DFT results

crystal & symmetry & theory & result \\
\hline
BaLiSF & P4/nmm & r2SCAN meta-GGA & number of electrons in occupied 5p states per Ba atom 5.9; Ba 5p-band center vs. VBM (occupied states) -11.42 eV; number of electrons in occupied 3p states per S atom 5.4; S 3p-band center vs. VBM (occupied states) -0.93 eV; number of electrons in occupied 2p states per F atom 5.8; F 2p-band center vs. VBM (occupied states) -3.96 eV \\
FeSrTeO$_6$ & C2 & r2SCAN+U & number of electrons in occupied 3d states per Fe atom 5.6; Fe 3d-band center vs. VBM (occupied states) -5.81 eV; number of electrons in occupied 5s states per Te atom 0.7; Te 5s-band center vs. VBM (occupied states) -9.52 eV; number of electrons in occupied 5p states per Te atom 1.2; Te 5p-band center vs. VBM (occupied states) -5.49 eV \\
NaBiZn2F8 & Cmmm & r2SCAN meta-GGA & number of electrons in occupied 6s states per Bi atom 1.9; Bi 6s-band center vs. VBM (occupied states) -7.42 eV; number of electrons in occupied 6p states per Bi atom 0.9; Bi 6p-band center vs. VBM (occupied states) -4.48 eV; number of electrons in occupied 3d states per Zn atom 10; Zn 3d-band center vs. VBM (occupied states) -3.48 eV \\
K4H3F & Pm-3m & r2SCAN meta-GGA & number of electrons in occupied 3p states per K atom 6.0; K 3p-band center vs. VBM (occupied states) -12.80 eV; number of electrons in occupied 1s states per H atom 1.6; H 1s-band center vs. VBM (occupied states) -0.40 eV; number of electrons in occupied 2p states per F atom 5.8; F 2p-band center vs. VBM (occupied states) -2.97 eV \\
WLa$_2$LiO$_6$ & P2$_1$/c & r2SCAN+U & number of electrons in occupied 5d states per La atom 1.1; La 5d-band center vs. VBM (occupied states) -4.74 eV; number of electrons in occupied 4f states per La atom 0.2; La 4f-band center vs. VBM (occupied states) -3.68 eV; number of electrons in occupied 5d states per W atom 3.2; W 5d-band center vs. VBM (occupied states) -5.38 eV \\
Ga$_2$Pt$_3$ & P6$_3$/mmc & r2SCAN meta-GGA & number of electrons in occupied 5d states per Pt atom 9.0; occupied Pt 5d band centre relative to E$_F$ -3.47 eV; number of electrons in occupied 4s states per Ga atom 1.2; occupied Ga 4s band centre relative to E$_F$ -6.66 eV; number of electrons in occupied 4p states per Ga atom 2.0; occupied Ga 4p band centre relative to E$_F$ -4.25 eV \\
GaZn$_3$Hf$_2$ & Pmm2 & r2SCAN meta-GGA & number of electrons in occupied 5d states per Hf atom 3.6; occupied Hf 5d band centre relative to E$_F$ -2.15 eV; number of electrons in occupied 3d states per Zn atom 9.9; occupied Zn 3d band centre relative to E$_F$ -7.48 eV; number of electrons in occupied 4s states per Ga atom 1.2; occupied Ga 4s band centre relative to E$_F$ -7.28 eV \\
GaSr$_3$Ge$_3$ & C2/m & r2SCAN meta-GGA & number of electrons in occupied 4p states per Ge atom 3.5; occupied Ge 4p band centre relative to E$_F$ -2.30 eV \\
C$_{14}$H$_{13}$NO$_7$ & P2$_1$ & r2SCAN+rVV10 & number of electrons in occupied 2p states per C atom 2.6; C 2p-band center vs. VBM (occupied states) -4.73 eV; number of electrons in occupied 1s states per H atom 0.7; H 1s-band center vs. VBM (occupied states) -5.21 eV; number of electrons in occupied 2p states per O atom 4.4; O 2p-band center vs. VBM (occupied states) -3.34 eV \\
SnRhCoTi & F$\bar{4}$3m & r2SCAN meta-GGA & number of electrons in occupied 5s states per Sn atom 1.3; occupied Sn 5s band centre relative to E$_F$ -9.07 eV; number of electrons in occupied 5p states per Sn atom 3.1; occupied Sn 5p band centre relative to E$_F$ -4.21 eV \\
AgMgCa$_2$N & P4/mmm & r2SCAN meta-GGA & number of electrons in occupied 4d states per Ag atom 9.9; occupied Ag 4d band centre relative to E$_F$ -5.02 eV; number of electrons in occupied 2p states per N atom 4.9; occupied N 2p band centre relative to E$_F$ -2.73 eV \\
RhCoTiGe & F$\bar{4}$3m & r2SCAN meta-GGA & number of electrons in occupied 3d states per Ti atom 2.9; occupied Ti 3d band centre relative to E$_F$ -2.86 eV; number of electrons in occupied 3d states per Co atom 7.8; occupied Co 3d band centre relative to E$_F$ -2.71 eV; number of electrons in occupied 4d states per Rh atom 8.3; occupied Rh 4d band centre relative to E$_F$ -3.76 eV \\